First-principles data

Q: What does PBEsol+D3(BJ) give for the neutral point defect V_Ga (site 1 of 2) in In₂GaP₃ [#146] (24-atom cell, from the pure elements) (remark: doubtful: it includes the strain energy of another functional's geometry)?
A: The ΔE_f is 4.59 eV.

Task: estimate the PBEsol result for CaMg6Zn6 [P6/mmm] (remark: without LO-TO splitting).
Answer: highest-frequency Γ mode without LO–TO splitting 272 1/cm

Task: estimate the HSE06 result for the neutral point defect V_Mg (site 7 of 7) in Mg₁₄GaSn [#38] (32-atom cell, from the pure elements) (remark: doubtful: it includes the strain energy of another functional's geometry).
Answer: ΔE_f 0.63 eV

Q: What does r²SCAN give for the (110) Ru₄FeAl₅ surface [#123] (4.2 Å film) (remark: doubtful)?
A: The surface energy per unit area is 2.35 J m-2.